Simulation summary

Crystal	Space group	Case	Theory	Remark	Result
buckled-dimer Si$_{0.5}$Ge$_{0.5}$(100)p(2×2) surface without adsorbates	-	S atom (bonded to H and C, and to Si of the surface) of intact adsorbed EtSH, coverage 0.82 per nm²	HSE06 ΔSCF on r2SCAN+rVV10 geometries	not checked against measurements; one random arrangement of the alloy	S 2p3/2 BE shift from S bonded to H and C in ethyl mercaptan vapor -0.03 eV
amorphous Ga-Zn oxide (Ga:Zn = 1:5)	-	Zn atom (neighbours O at 1.93, 1.98, 2.01 and 2.09 Å; nearest metal Zn at 2.76 Å; 2.12 Å from the defect) at an O vacancy holding one H (charge 0; as H on metal; the missing O was bonded to 4 Zn; nearest metals Zn at 1.8 Å, Zn at 1.9 Å, Zn at 2.1 Å, Zn at 2.4 Å and Zn at 3.6 Å)	DFT-r2SCAN	not checked against measurements; a learned potential made the glass; the isotropic part lacks core polarization; this form is never the stable one in HSE06	a$_{iso}$(⁶⁷Zn) 15.1 MHz; smallest-magnitude principal value of the ⁶⁷Zn hyperfine tensor 14.0 MHz; ⁶⁷Zn hyperfine principal value (intermediate in magnitude) 14.6 MHz; ⁶⁷Zn hyperfine coupling A$_{zz}$ (largest-magnitude principal value) 16.7 MHz
perovskite SrTiO3 with 1 Ba for Sr and 1 Hf for Ti in 8 formula units	-	one quasi-random cell, stress-free, space group R3, pseudocubic axes a ≤ b ≤ c	PBEsol on r2SCAN+rVV10 geometries	not checked against measurements	average strontium Born charge along a 2.56 e; ⟨Z*$_{bb}$⟩ of Sr 2.56 e; mean Sr Born charge Z* parallel to the c axis 2.56 e; average barium Born charge along a 2.72 e; ⟨Z*$_{bb}$⟩ of Ba 2.72 e; mean Ba Born charge Z* parallel to the c axis 2.72 e
GaAs	F-43m	ordered alloy with Si on 1 of 8 As sites, neutral Ga8As7Si cell of symmetry F-43m, in shear on (111) along [11-2], other stresses relaxed	DFT-r2SCAN	-	strain perpendicular to the slip plane at a shear strain of 42% -1.6 %
α-cristobalite SiO2(101) with 4.9 single silanols per nm²	-	band of the Si-O stretch of OH bonded to Si (mixed with the motion of the slab's own bonds; bend of OH bonded to Si; the higher in wavenumber of 2 such; one mode per cell) at the reacting site after the step O-HfI3* + H → O-HfI2* + HI (earlier: HfI4 binds at O-H and loses I as HI), 1.6 nm² cell	DFT-PBEsol	not checked against measurements; the product may have lower forms	IR intensity per cell from the dynamic dipole normal to the surface 10 km/mol
c-boron nitride	-	C$_{\mathrm{N}}$–O$_{\mathrm{N}}$ center, charge +1, spin 1/2, about C1 symmetry, nucleus: N with 4 B at 1.56 to 1.59 Å, 2.51 Å from the atom with the most spin	r2SCAN on HSE06 geometries	-	C$_{Q}$(¹⁴N) 0.30 MHz; Voronoi atomic spin population ρ 0.050 electrons
S_O near the interface of monolayer MoS$_{2}$ capped with amorphous HfO$_{2}$	-	6.0 Å into the amorphous HfO2 from interface 1, at a site bonded to 3 Hf	HISS	one site in one model; a metastable level in HSE06; the same calculation in HSE06 missed its lab check	+2/+1 transition energy above the valence-band top of single-layer MoS$_{2}$ 1.78 eV; +1/0 transition energy above the valence-band top of single-layer MoS$_{2}$ 0.53 eV
the reaction PtF6(g) + 3/2 Si2H6(g) → Pt(s) + 3 SiF2(g) + 9/2 H2(g)	-	-	rev-vdW-DF2	this method missed its lab check, putting depositions too far uphill	E$_{elec}$(products) − E$_{elec}$(reactants) -12.03 eV; Δ$_{r}$G at 200 °C, p$_{i}$ = 1 bar for every gas -15.43 eV; Δ$_{r}$G at 300 °C, p$_{i}$ = 1 bar for every gas -16.08 eV; Δ$_{r}$G at 400 °C, p$_{i}$ = 1 bar for every gas -16.72 eV
germanium	-	Y$_{\mathrm{Ge}}$, at the measured lattice, charge 0, spin 1/2, about C3v symmetry, nucleus: Y with 10 Ge at 2.69 to 3.58 Å, part of the defect, 3.58 Å from the atom with the most spin	PBEsol on HSE06 geometries	this charge is never the stable one; probably depends on the cell's size; sensitive to the k-mesh; the isotropic part lacks core polarization	isotropic part of the ⁸⁹Y hyperfine tensor -34.8 MHz; ⁸⁹Y uniaxial hyperfine constant (A∥ − a$_{iso}$)/2 -0.77 MHz
gaseous LaH(iPr)2	-	name: hydridodiisopropyllanthanum	binary-encounter-Bethe (BEB) theory on Hartree-Fock orbitals with an ωB97M-V threshold	not checked against measurements	total electron impact ionisation cross-section at 8 eV 0.232 Å²; total electron impact ionisation cross-section at 10 eV 1.55 Å²; total electron impact ionisation cross-section at 12 eV 3.03 Å²; total electron impact ionisation cross-section at 15 eV 5.39 Å²; total electron impact ionisation cross-section at 20 eV 10.3 Å²; total electron impact ionisation cross-section at 30 eV 17.1 Å²
CaTiO$_{3}$ perovskite, 2 Ca replaced by K and 2 Ti replaced by Nb, 8 formula units	-	one quasi-random cell, stress-free	DFT-PBEsol	not checked against measurements; the perovskite cell's tilts and polarity may come from its cation order	formation energy relative to 0.75 perovskite CaTiO$_{3}$ + 0.25 perovskite KNbO$_{3}$ 105.8 meV per formula unit
Nb4 cluster on Ag(111)	-	lowest form found, unreacted with the surface	r2SCAN+rVV10	this method missed its lab check	per-atom dissociation energy of the supported cluster into isolated adatoms 2.12 eV; energy to remove one atom from the cluster as an isolated adatom 3.04 eV; formation energy per atom relative to the bulk metal 2.08 eV; per-atom atomization energy of the supported cluster, to free atoms and the bare surface 4.68 eV; splitting energy into 2-atom + 2-atom adsorbed clusters 2.75 eV
HfN	Fm-3m	La migration by the vacancy mechanism, on Hf's site, paired with a vacancy of Hf	RPBE on r2SCAN geometries	the same calculation in r2SCAN missed its lab check	Q at fixed vacancy concentration 4.12 eV
antipolar orthorhombic (Pbca) HfO$_{2}$ doped with 6.25 cat.% Mg, charge-compensated by oxygen vacancies on 3.12% of the O sites	-	clamped to the polar phase's (001) plane at -2% biaxial strain, in its own lowest orientation, one quasi-random Hf30Mg2O62 cell	DFT-r2SCAN	not checked against measurements	ΔE relative to the polar Pca2_1 film -40.8 meV per formula unit
perovskite BaTiO$_{3}$:La,Ga (4 La_Ba + 4 Ga_Ti per 8 f.u.)	-	one quasi-random cell, stress-free	HSE06 on r2SCAN+rVV10 geometries	not checked against measurements	formation energy relative to 0.5 perovskite BaTiO$_{3}$ + 0.5 perovskite LaGaO$_{3}$ 59.6 meV per formula unit
BH$_{3}$* → BH$_{2}$* + H* on Mo(110) precovered with 10.7 O/nm²	-	1.12 nm² cell	rev-vdW-DF2	not checked against measurements; the layer rearranges into a higher form than its reference, and a lower one may exist; the layer rearranges into a lower form than its reference; the layer has a lower arrangement that the search missed	reaction energy at infinite separation of the adsorbed species -0.17 eV
reaction Ir(EtCp)(chd)* → Ir(cyclo[C(CHCH3)CHCHCHCH])(chd)* + H* on Ir(211) precovered with 5.5 H per nm²	-	1.82 nm² cell, chd: 1,3-cyclohexadiene	rev-vdW-DF2	this method missed its lab check on clean surfaces' barriers; the clean surface's value is doubtful	difference in gas-referenced transition-state energy between the covered and clean surfaces (covered − clean) 1.83 eV
a-Ga-Zn-O (cation ratio Ga:Zn = 1:2)	-	O atom (neighbours Zn at 1.89 Å (which has 4 O), Zn at 1.93 Å (4 O), Zn at 1.98 Å (4 O), Zn at 2.07 Å (4 O); 3.54 Å from the defect) at an O vacancy holding two H (charge 0; as two H on metals; the missing O was bonded to 1 Ga and 3 Zn; nearest metals Ga at 1.8 Å, Zn at 2.1 Å, Zn at 2.2 Å, Zn at 3.1 Å and Zn at 3.2 Å)	HSE06 ΔSCF on r2SCAN geometries	not checked against measurements; a learned potential made the glass; includes a lasting rearrangement of the glass	core-electron binding energy shift ΔCEBE of O 1s from the O mean in the defect-free film -0.03 eV
grain-boundary diffusion of Al along the (10$\bar{1}$1)[1$\bar{2}$10] symmetric tilt boundary of hcp Ru	-	-	DFT-PBEsol	the same calculation in r2SCAN missed its lab check	E$_{m}$ of the Al–vacancy complex on Ru sites, ∥ [1$\bar{2}$10] 1.98 eV; E$_{m}$ of the Al–vacancy complex on Ru sites, ∥ [10$\bar{1}$$\bar{2}$] 2.63 eV
hafnium diboride	No. 191	AlB2-type structure, in tension along [10-10], other stresses relaxed	RPBE	the same calculation in r2SCAN missed its lab check	ideal tensile strength (first maximum of the true stress) 32.7 GPa
tungsten monocarbide	No. 187	Ar bound to the W vacancy, Ar next to 6 C and 7 W	RPBE on rescaled r2SCAN geometries	not checked against measurements; the small cell strains the interstitial, raising its energy	E$_{b}$ of interstitial Ar to the vacancy (no ZPE, E$_{b}$ > 0 for attraction) 8.77 eV; trapping energy of interstitial argon at the vacancy (positive if trapping is favourable, including r2SCAN zero-point energy) 8.79 eV
elemental silicon	-	Bi$_{\mathrm{Si}}$–Se$_{\mathrm{Si}}$ center, charge 0, spin 1/2, about C3v symmetry, nucleus: Se with 3 Si at 2.42 to 2.44 Å and 1 Bi at 3.16 Å, part of the defect, 2.42 Å from the atom with the most spin	DD-PBE0 on HSE06 geometries	probably depends on the cell's size	Voronoi atomic spin population ρ 0.034 electrons
HI(ads) + O(ads) → OH(ads) + I(ads) on Si-terminated HfSi(210) (axes b < c < a)	-	-	harmonic transition-state theory on r2SCAN+rVV10//rev-vdW-DF2	the same calculation in rev-vdW-DF2 missed its lab check on barriers	log10 of the forward rate constant in s⁻¹ at 200 °C, per site at unit coverages 9.8; log10 of the forward rate constant in s⁻¹ at 300 °C, per site at unit coverages 10.3; log10 of the forward rate constant in s⁻¹ at 400 °C, per site at unit coverages 10.7; 300 °C reverse rate constant per site at unit coverages, log10(k/s⁻¹) 4.9
amorphous In-Zn oxide (In:Zn = 1:3)	-	O atom (bonded to 2 In and 1 Zn; to 2 In and 2 Zn without the defect; 3.33 Å from the defect) at interstitial H (charge +1; as a hydroxyl; nearest metals Zn at 2.4 Å, In at 2.5 Å, Zn at 2.5 Å, In at 2.6 Å and Zn at 3.0 Å)	HSE06 on r2SCAN geometries	such values missed their lab check; a learned potential made the glass	¹⁷O C_Q 3.00 MHz